We ran r2SCAN on N on O's site near the interface of SiO2 on the polar faces of 4H-SiC (0.9 Å into the amorphous SiO2 from interface 1, the Si face, (0001), of 4H-SiC against SiO2, at a site bonded to 2 Si) (remark: one site in one model; shallow levels aren't counted) and found that its q(E_F = E_VBM), 4H-SiC is 0.00 e and its stable charge state at the CBM of 4H-SiC is -1 e. We ran HSE06 on H_i near the Al2O3/4H-SiC(0001) interface (Al2O3/4H-SiC(000-1) C-face interface 2, 3.8 Å into the amorphous Al2O3, neighbours 2 O at q = +1 and 1 O at q = -1) (remark: one site in one model; shallow levels aren't counted; includes a wider rearrangement of the stack; involves a charge that breaks a bond of the interface's own; the H stays a proton, with its electrons on the stack's own atoms) and found that its q(E_F = E_VBM), 4H-SiC is 1 e and its stable charge state at the CBM of 4H-SiC is -1 e.